We ran HSE06 on r²SCAN geometries on substitutional C on the P site at the In-core 90° Shockley partial in InP (No. 216) (Burgers vector 1/6⟨112⟩, line along ⟨110⟩, glide plane (111), core structure: glide set, with the double-period reconstruction, one defect per 16.7 Å of line) (remark: not checked against measurements; includes the potential of a charged line, which depends on the cell) and found that its charge transition level ε(+1/-1) at the dislocation core, relative to the bulk VBM is 1.23 eV.
When an O atom (bonded to 3 Hf at 2.06 to 2.08 Å; 2.5 Å from the defect's centre; 3.5 Å into the monoclinic HfO2(010) from the electrode's outer plane) at an O vacancy (4.0 Å into the monoclinic HfO2(010) from the electrode's outer plane) in a stack of m-HfO2(010) sandwiched by Mo(110) electrodes is calculated with LAK ΔSCF on r²SCAN geometries (remark: atoms' shifts narrowly missed their lab check; one small model of the interface; the shift's zero is unsure by a few tenths of an eV), the O 1s core-level binding-energy shift ΔEB from the mean peak position 3 to 5.5 Å from the metal in monoclinic HfO2(010) with the defect absent is -0.19 eV.
When the etch step (*O)3SiF + H2O(g) → (*O)2SiF(OH) + *OH (H2O breaking the Si-O back bond; biaxially strained by +4%) on SiO2(101) surface in the α-cristobalite phase with a silanol number of 4.9 OH/nm² (single silanols) (1.76 nm² surface cell) is calculated with HSE06-D3(BJ)//r²SCAN+rVV10 with a CCSD(T) cluster correction (remark: not checked against measurements; the reference surface relaxed to a lower form), the reactant adsorption energy (negative if bound) is -0.68 eV and the energy of reaction (infinitely separated reactants to product) is 0.18 eV.
When the reaction Pb (adatom) + Si (top layer) → Pb (top layer) + Si (adatom) (an adatom's exchange into the top layer) on clean, fully strained Si0.75Ge0.25(001)-2×1, lattice-matched in plane to Si (strain −1.0%) (2.36 nm² surface cell) is calculated with HSE06-D3(BJ)//r²SCAN+rVV10 (remark: not checked against measurements; a structure isn't fully relaxed; one random arrangement of the alloy), the activation energy barrier (Ea) is 1.50 eV and the reverse activation energy is 1.11 eV.
When the reaction AlH3(N(CH3)3)* → AlH2(N(CH3)3)* + H* on Ir(111) precovered with 1.9 hfac per nm² (1.61 nm² cell, hfac: hexafluoroacetylacetonate) is calculated with RPBE//rev-vdW-DF2, the Ea,app (from the gas-phase reactant) is -2.93 eV.
We ran harmonic transition-state theory on r²SCAN+rVV10//rev-vdW-DF2 on the reaction Cu(P(CH3)3)(acac)* → Cu(acac)* + P(CH3)3* on Al-terminated θ-CuAl2(001) precovered with 2.7 CH3CH(CH2)CH3 per nm² (1.83 nm² cell, acac: acetylacetonate) (remark: the same calculation in rev-vdW-DF2 missed its lab check on clean surfaces' barriers; the saddle has no imaginary mode on a rigid slab; the surface itself rearranges; the search may have missed a lower arrangement of the layer; may be too fast, as any rise to the separated fragments isn't counted; further bonds break past the saddle) and found that its log10(reaction probability per collision from the gas) at 300 °C, site blocking by the layer ignored is 0.0.
When C(i) migration in Ta4N5 (No. 87) (on the way C takes a site of N and pushes that atom out, at the highest saddle for diffusion along [001], C next to 1 N) is calculated with r2SCAN, the vibrational quantum of C for the lower of two modes orthogonal to the reaction coordinate (rigid host) is 71 meV and the upper local-mode energy ħω_⊥ of carbon transverse to the path (frozen host) is 110 meV.
We ran HSE06 on Os replacing Zr (OsZr) in monoclinic ZrO2 (charge -1, spin 1/2, about C1 symmetry, nucleus: O with 1 Os at 2.02 Å and 2 Zr at 2.04 to 2.09 Å, 2.02 Å from the atom with the most spin) and found that its ¹⁷O principal hyperfine coupling constant (smallest in magnitude) is 1.89 MHz, its ¹⁷O principal hyperfine coupling constant (middle by magnitude) is 4.69 MHz, its ¹⁷O principal hyperfine coupling constant (largest in magnitude) is -12.1 MHz and its core-polarization contribution to the ¹⁷O isotropic hyperfine coupling constant is 2.47 MHz.
When an ordered monolayer of the phosphonic acid C11H23O3P (R-PO(OH)2 → RPO3H* + ½ H2, R = undec-10-enyl) on pristine Rh(111) is calculated with rev-vdW-DF2 (remark: not checked against measurements; a small difference, which magnifies errors), the incremental reaction energy per added molecule (3.22 → 4.02 nm⁻², negative if exothermic) is -2.4 eV and the incremental reaction energy per added molecule (4.02 → 4.60 nm⁻², negative if exothermic) is -1.8 eV.
When missing O atom near the interface of an Al2O3 film on Al0.25Ga0.75N(0001) (2.9 Å into the amorphous Al2O3 from interface 2, the N face, (000-1), of Al0.25Ga0.75N against Al2O3, total charge +1, reaction: H in the O vacancy → the vacancy + H on a nearby anion) is calculated with r²SCAN + harmonic transition-state theory (remark: one path at one site in one model; only H's modes are counted; no tunnelling; not checked against measurements), the KIE (kH/kD) of the forward reaction at 125 °C is 2.1, the KIE (kH/kD) of the forward reaction at 400 °C is 1.7, the ratio of reverse rate constants for H and D, kr(H)/kr(D), at 125 °C is 3.8 and the ratio of reverse rate constants for H and D, kr(H)/kr(D), at 400 °C is 2.4.
We ran HSE06 on r²SCAN geometries on an In atom (bonded to 5 O; to 6 O without the defect; 2.43 Å from the defect) at an O vacancy holding one H (charge -1; as H on metal; the missing O was bonded to 2 In, 1 Ga and 1 Zn; nearest metals Ga at 1.9 Å, Zn at 2.1 Å, In at 2.2 Å, In at 2.4 Å and In at 3.6 Å) in amorphous InGaZnO_x (In/Ga/Zn molar ratio 3/2/1) (remark: such values missed their lab check, which had only other elements; a learned potential made the glass; it may ionize in a larger cell; metals trap two of the electrons, and in HSE06 such forms are almost never as stable as charge +1; the sign means little, as η is near 1) and found that its ¹¹⁵In nuclear quadrupole coupling constant (C_Q) is 207 MHz.
We ran r²SCAN+rVV10 with HSE06 band edges on Br replacing Te (BrTe) in zinc-blende CdTe (No. 216) (remark: this method missed its lab check) and found that its highest stable charge state is 1 e and its lowest value of q among the stable charge states is 0.00 e.